Computed values

methylated amorphous SiO2 (a model of SiOCH), with 2.8 Si-CH3 and 1.4 OH per nm², reaction C3H9Si* + NH3 → C3H11NSi + H* at a full inhibitor layer of (dimethylamino)trimethylsilane (bound by SiMe3(NMe2) + H* → SiC3H9* + C2H7N; 0.7 per nm²), 1.45 nm² cell, gas at 10 Pa by transition-state theory on ωB97M-V//r2SCAN+rVV10 (remark: r2SCAN+rVV10 missed its lab check on layers' densities and losses; one patch of a glass that a learned potential made; the slab may have a lower form) -> lg(r_net / s⁻¹) per site, competing pathways excluded, T = 150 °C -13.5, lg(r_net / s⁻¹) per site, competing pathways excluded, T = 250 °C -10.9, lg(r_net / s⁻¹) per site, competing pathways excluded, T = 350 °C -9.1, lg(r_net / s⁻¹) per site, competing pathways excluded, T = 450 °C -7.8
amorphous HfO2 with 6.7×10¹⁴ OH/cm², reaction C6H12BO3* + H* → C6H13BO3 at a full inhibitor layer of pinacolborane (bound by HBpin + H* → BC6H12O2* + H2; 3.3 per nm²), 1.19 nm² cell by transition-state theory on ωB97M-V//r2SCAN+rVV10 (remark: r2SCAN+rVV10 missed its lab check on layers' densities and losses; one patch of a glass that a learned potential made; the loss may only thin the layer) -> lg(r_net / s⁻¹) per site, competing pathways excluded, T = 150 °C -9.4, lg(r_net / s⁻¹) per site, competing pathways excluded, T = 250 °C -4.1, lg(r_net / s⁻¹) per site, competing pathways excluded, T = 350 °C -0.5, lg(r_net / s⁻¹) per site, competing pathways excluded, T = 450 °C 2.0
amorphous TiO2 with 4.1 OH per nm², reaction Ru(tmm)(CO)3 → Ru(tmm)(CO)2* + CO (Ru(tmm)(CO)3 = tricarbonyl(trimethylenemethane)ruthenium) at a full inhibitor layer of pyridine (bound by pyridine + H* → C5H6N*; 1.4 per nm²), 1.46 nm² cell, gas at 10 Pa by transition-state theory on r2SCAN+rVV10 (remark: not checked against measurements; an unconfirmed saddle; one patch of a glass that a learned potential made; the reference layer relaxed to a lower form; the separated products may be too high; with estimated vibrations) -> lg(r_net / s⁻¹) per site, competing pathways excluded, T = 150 °C -13.5, lg(r_net / s⁻¹) per site, competing pathways excluded, T = 250 °C -11.1, lg(r_net / s⁻¹) per site, competing pathways excluded, T = 350 °C -9.4
bare Mo(110), reaction triazole → C2H3N3* (with its ring open; triazole = 1,2,4-triazole), 1.12 nm² cell, gas at 10 Pa by transition-state theory on optB88-vdW//r2SCAN+rVV10 (remark: r2SCAN+rVV10 missed its lab check on sticking probabilities) -> lg(r_net / s⁻¹) per site, competing pathways excluded, T = 150 °C 4.5, lg(r_net / s⁻¹) per site, competing pathways excluded, T = 250 °C 4.4, lg(r_net / s⁻¹) per site, competing pathways excluded, T = 350 °C 4.4, lg(r_net / s⁻¹) per site, competing pathways excluded, T = 450 °C 4.4
clean W(110), reaction Ta(NtBu)(NMe2)3 → Ta(NtBu)(NMe2)2* + NMe2* (Ta(NtBu)(NMe2)3 = (tert-butylimido)tris(dimethylamido)tantalum) at a full inhibitor layer of butanethiol (bound by BuSH → C4H9* + S* + ½ H2; 2.7 per nm²), less one molecule per cell,, 1.48 nm² cell, gas at 10 Pa by transition-state theory on rev-vdW-DF2//r2SCAN+rVV10 (remark: not checked against measurements; a higher saddle may lie on the way; the inhibitors move aside, over an unknown barrier; the product can fall back, so it assumes a further step that takes 1 s; with estimated vibrations) -> lg(r_net / s⁻¹) per site, competing pathways excluded, T = 150 °C -7.9, lg(r_net / s⁻¹) per site, competing pathways excluded, T = 250 °C -10.0, lg(r_net / s⁻¹) per site, competing pathways excluded, T = 350 °C -11.5
amorphous Al2O3 with 7.2×10¹⁴ OH/cm², reaction C5HF6O2* + H* → Hhfac at a full inhibitor layer of hexafluoroacetylacetone (enol) (bound by Hhfac + OH* → C5HO2F6* + H2O; 2.7 per nm²), 1.11 nm² cell by transition-state theory on optB88-vdW//r2SCAN+rVV10 (remark: r2SCAN+rVV10 missed its lab check on layers' densities and losses; one patch of a glass that a learned potential made; the loss may only thin the layer; the slab has a lower form) -> lg(r_net / s⁻¹) per site, competing pathways excluded, T = 150 °C -3.9, lg(r_net / s⁻¹) per site, competing pathways excluded, T = 250 °C 0.5, lg(r_net / s⁻¹) per site, competing pathways excluded, T = 350 °C 3.4, lg(r_net / s⁻¹) per site, competing pathways excluded, T = 450 °C 5.5
hydroxylated m-ZrO2(-111), bridging OH coverage 4.5 nm⁻², reaction O-H* + MoO2Cl2 → O-MoO2Cl* + HCl at a full inhibitor layer of acetic acid (bound by AcOH + OH* → C2H3O2* + H2O; 4.5 per nm²), less one molecule per cell,, 1.33 nm² cell, gas at 10 Pa by transition-state theory on r2SCAN+rVV10 (remark: not checked against measurements; with estimated vibrations) -> lg(r_net / s⁻¹) per site, competing pathways excluded, T = 250 °C -0.2, lg(r_net / s⁻¹) per site, competing pathways excluded, T = 400 °C 2.8, lg(r_net / s⁻¹) per site, competing pathways excluded, T = 550 °C 3.1
bare Ru(0001), reaction [C4H7O]* + HfI4 → I* + [C4H7O]HfI3* at a full inhibitor layer of butanal (bound by butanal → C4H7O* + ½ H2; 3.8 per nm²), 1.57 nm² cell, gas at 10 Pa by transition-state theory on optB88-vdW//r2SCAN+rVV10 (remark: not checked against measurements; from a constrained structure, not a true saddle; the product can fall back, so it assumes a further step that takes 1 s; the top may be a constrained point on the way into the layer; with estimated vibrations) -> lg(r_net / s⁻¹) per site, competing pathways excluded, T = 150 °C 2.3, lg(r_net / s⁻¹) per site, competing pathways excluded, T = 250 °C 1.1, lg(r_net / s⁻¹) per site, competing pathways excluded, T = 350 °C -1.3